DFT results

monoclinic As2Se3 (P21/c), Pt on As's site, on the 4e site with 3 Se neighbours at a mean 2.42 Å by HSE06 => emission linewidth at 300 K for hole capture by the -1 charge state 0.38 eV